Simulation summary

Calculations on the (001) surface of SrZrO3 (C2/c) (5.5 Å film) with HLE16 yield an E_vac − E_VBM of 7.24 eV.

With vdW-DF-C09, we obtain for a sheet of Ga4In2Te3S3 (remark: doubtful) an E_vac − E_VBM of 5.49 eV.

With GGA-PBEsol, we obtain for the (11-20) surface of Ba2TlPCl2 (P-6m2) (8.9 Å film) an E_vac − E_VBM of 2.88 eV.

Calculations on the (010) surface plane of CaBa2F6 (Immm) (8.9 Å thin film) with HISS yield an E_vac − E_VBM of 8.56 eV.

With r²SCAN, we obtain for the (100) surface plane of Li2CsSb (Pmmn) (14.3 Å thin film) an E_vac − E_VBM of 3.46 eV.

Calculations on the (10-10) surface plane of Al3As2Sb (P6_3mc) (3.6 Å thin film) with GGA-PBEsol yield an E_vac − E_VBM of 5.08 eV.

Calculations on the (11-20) surface plane of CdPb2SeTe2 (P3m1) (4.4 Å thin film) with MS1 yield an E_vac − E_VBM of 5.00 eV.

With optB88-vdW, we obtain for a sheet of Sn4PtS5Se5 (Cm) (2 layers) (remark: doubtful) an E_vac − E_VBM of 6.12 eV.

With r²SCAN, we obtain for the (11-20) surface of Sc2CS (P63/mmc) (6.8 Å film) an E_vac − E_VBM of 4.22 eV.

With r²SCAN, we obtain for the (010) surface plane of Sr4O3F2 (C2/m) (5.4 Å thin film) an E_vac − E_VBM of 3.28 eV.

With HSE, we obtain for the (100) surface of Cs2CuBrCl6 (I4/mmm) (3.7 Å film) an E_vac − E_VBM of 7.03 eV.

Calculations on the (010) surface of CdHg2Te3 (Cc) (13.8 Å film) with GGA-PBEsol yield an E_vac − E_VBM of 4.92 eV.

With LDA, we obtain for the (110) surface plane of RhNaRb2F6 (Fm-3m) (6.0 Å thin film) an E_vac − E_VBM of 4.73 eV.

Calculations on the (10-10) surface of Al3AsSb2 (P63mc) (3.7 Å film) with LDA yield an E_vac − E_VBM of 5.31 eV.

Calculations on the (11-20) surface plane of radium oxide (P6_3/mmc) (11.6 Å thin film) with r²SCAN yield an E_vac − E_VBM of 2.04 eV.

Calculations on the (100) surface plane of ordered Mg0.4Zn0.6Te (I-4m2) (4.4 Å thin film) with GGA-PBEsol yield an E_vac − E_VBM of 5.55 eV.